Rh3W (space group P63/mmc, No. 194); r²SCAN; room-temperature resistivity 21.6 μΩ cm
Hf2CN (space group R-3m, No. 166); GGA-PBEsol; room-temperature resistivity 10.1 μΩ cm
D019 Ir3W; GGA-PBEsol; room-temperature resistivity 16.1 μΩ cm